First-principles data

A S-on-N substitution (site 3 of 4) in Ge3N4 (No. 159) (1 in every 16 substituted) was studied in DFT-PBEsol, where its net spin magnetization integrated over the cell equals 0.944 μB and its largest atomic spin magnetic moment equals 0.234 μB. Within r2SCAN+D3(BJ), a neutral Ga vacancy (site 1 of 3) in Ga3AlAs4 (No. 8) (32-atom simulation cell) (remark: doubtful) is found to have a net spin magnetization integrated over the cell of 0.962 μB. Within PBE+D3(BJ), a neutral O vacancy (site 3 of 3) in Cd5ZnO6 (P-3m1) (36-atom cell) is found to have a net spin magnetization integrated over the cell of 0.092 μB and a largest atomic spin magnetic moment of 0.016 μB. An Au-on-Pd substitution in ScPdSb (No. 44) ((110) biaxial strain ε∥ = +0.75% (ordered-cell indexing), 1 of 8 sublattice sites) was studied in mBJ (remark: doubtful), where its net spin magnetization integrated over the cell equals 0.259 μB and its largest atomic spin magnetic moment equals 0.014 μB. Within PBE+D3(BJ), Cd substituting for Ga (next to 1 Ga and 3 S) in Ga2SeS (R3m) (25% Cd) (remark: doubtful) is found to have a net spin magnetization integrated over the cell of 0.265 μB and a largest atomic spin magnetic moment of 0.085 μB. Within DFT-PBEsol, a Pb-on-In substitution (site 1 of 2) in AgCuIn2Te4 (No. 82) (1 in every 8 substituted) (remark: doubtful) is found to have a net spin magnetization integrated over the cell of 0.445 μB and a largest atomic spin magnetic moment of 0.064 μB. A Ni-on-Li substitution (4-fold site) in Li4NI (No. 166) (doped with 6.25% nickel) was studied in DFT-PBE, where its net spin magnetization integrated over the cell equals 1 μB and its largest atomic spin magnetic moment equals 0.715 μB. A Ta-on-W substitution in WMoO6 (No. 103) (1 in every 4 substituted) was studied in RPBE (remark: doubtful: the moment doesn't fit the electron count, so bands are partly filled on this k-mesh), where its net spin magnetization integrated over the cell equals 0.525 μB and its largest atomic spin magnetic moment equals 0.068 μB. A Pb-on-Ga substitution in a sheet of AlGaTe2 (doped with 20% lead) was studied in DFT (LDA) (remark: doubtful), where its net spin magnetization integrated over the cell equals 0.473 μB and its largest atomic spin magnetic moment equals 0.073 μB. Within PBE+D3(BJ), Cu substituting for Zn (site 2 of 3) in 6H-ZnS (P63mc) (1 in 18) (remark: doubtful) is found to have a net spin magnetization integrated over the cell of 0.121 μB and a largest atomic spin magnetic moment of 0.041 μB. Within DFT-PBEsol, a N-on-O substitution (6-fold site) in Sr2HfTiO6 (No. 87) (doped with 16.7% nitrogen) is found to have a net spin magnetization integrated over the cell of 1 μB and a largest atomic spin magnetic moment of 0.479 μB. Within vdW-DF-cx, a B-on-Si substitution in SnSiO4 (No. 65) (1 in every 4 substituted) is found to have a net spin magnetization integrated over the cell of 1 μB and a largest atomic spin magnetic moment of 0.330 μB. Within WC, a Ge-on-P substitution (next to 4 Al) in InAl4P3As2 (No. 8) (1 in every 9 substituted) (remark: doubtful: the moment doesn't fit the electron count, so bands are partly filled on this k-mesh) is found to have a net spin magnetization integrated over the cell of 0.589 μB and a largest atomic spin magnetic moment of 0.043 μB. A neutral Se vacancy in ZrSnS3Se (No. 156) (24-atom simulation cell) was studied in PBE+D3(BJ) (remark: doubtful: the moment doesn't fit the electron count, so bands are partly filled on this k-mesh), where its net spin magnetization integrated over the cell equals 1.653 μB and its largest atomic spin magnetic moment equals 0.243 μB. A Si-on-Al substitution in a sheet of AlN (1 in every 16 substituted) was studied in DFT-PBE (remark: doubtful: the k-mesh, or the interpolation on it, may be too coarse), where its net spin magnetization integrated over the cell equals 0.473 μB and its largest atomic spin magnetic moment equals 0.007 μB. Within DFT-PBEsol, a neutral F vacancy (site 2 of 4) in CsAs4F13 (No. 82) (36-atom simulation cell) is found to have a net spin magnetization integrated over the cell of 1 μB. Within DFT (LDA), a neutral Zn vacancy (next to 4 S) in Zn2SSe (No. 160) (32-atom simulation cell) (remark: doubtful: the moment doesn't fit the electron count, so bands are partly filled on this k-mesh) is found to have a net spin magnetization integrated over the cell of 0.934 μB and a largest atomic spin magnetic moment of 0.170 μB. A neutral S vacancy (site 1 of 3) in TiSnS3Se (No. 156) (24-atom simulation cell) was studied in PBE+D3(BJ), where its net spin magnetization integrated over the cell equals 1.936 μB and its largest atomic spin magnetic moment equals 0.430 μB. Se substituting for P in TiPI (P3m1) (1 in 9) was studied in optB88-vdW, where its net spin magnetization integrated over the cell equals 0.994 μB and its largest atomic spin magnetic moment equals 0.146 μB. An Ag-on-Be substitution in BeBr2 (No. 15) (1 in every 10 substituted) was studied in PBE+D3(BJ), where its net spin magnetization integrated over the cell equals 1 μB and its largest atomic spin magnetic moment equals 0.250 μB. A neutral Bi vacancy in NaBiTi2O6 (R3) (40-atom cell) was studied in DFT-PBE, where its net spin magnetization integrated over the cell equals 1 μB and its largest atomic spin magnetic moment equals 0.218 μB. A neutral Cs vacancy (12-fold site) in Cs3NbO8 (No. 121) (48-atom simulation cell) was studied in r2SCAN+D3(BJ), where its net spin magnetization integrated over the cell equals 1 μB and its largest atomic spin magnetic moment equals 0.086 μB. Neutral P on the Ni site in NiPS3 (No. 12) (30-atom simulation cell) was studied in PBE+D3(BJ) (remark: doubtful: the moment doesn't fit the electron count, so bands are partly filled on this k-mesh), where its net spin magnetization integrated over the cell equals 1.304 μB and its largest atomic spin magnetic moment equals 1.053 μB. Within DFT (r2SCAN), a Bi-on-Si substitution (site 2 of 2) in GeSi5N8 (No. 82) (1 in every 10 substituted) (remark: doubtful) is found to have a net spin magnetization integrated over the cell of 1 μB.